crystal  space group  functional  ΔHf [eV/atom]
LaC2AtO6  C2/c  r2SCAN meta-GGA  -1.90